First-principles data

formula; system; theory; remark; result
amorphous AlOF; ligand transfer F* + SiBr4 → Br* + SiFBr3, which hands Br to a top Al atom (originally bonded to 4 F and 2 O), 1.39 nm² cell; rev-vdW-DF2//r2SCAN+rVV10; "not checked against measurements; one site of one small amorphous model; the starting site has a lower form"; "pre-reaction adsorption energy, negative for a bound state -0.55 eV; E_rxn, isolated reactants to isolated products -0.12 eV; energy of the adsorbed products relative to the separated reactants, before desorption 0.18 eV"
zincblende InP; Na dopant on an In site, net spin moment: 1 μB for charge -1, 0 μB for charge -2; DD-r2SCAN + one-dimensional multiphonon theory with HSE06 coupling; "from an extrapolated curve; such values missed their lab check badly, and real capture can be far faster"; direct multiphonon electron capture cross-section at 300 K, charge state -1 6.6e-21 cm²
gaseous AlEtCl; name: chloro(ethyl)aluminium; G0W0@ωB97X-D3(BJ)//ωB97X-D3(BJ); not checked against measurements; ionization energy of occupied level 13, counted from the highest, degenerate levels grouped 24.6 eV
amorphous In-Ga oxide (In:Ga = 1:1); "O atom (bonded to 3 In; 2.70 Å from the defect) at an O vacancy with one H 3.7 Å away (charge -1; as H on metal; the missing O was bonded to 1 In and 2 Ga; the metals nearest to the vacant site are In at 1.5 Å, In at 2.0 Å, In at 2.4 Å, In at 3.3 Å and Ga at 3.3 Å)"; HSE06 on r2SCAN geometries; "such values missed their lab check; a learned potential made the glass; it may ionize in a larger cell; metals trap two of the electrons, and in HSE06 such forms are almost never as stable as charge +1"; nuclear quadrupole coupling constant C_Q of ¹⁷O 5.15 MHz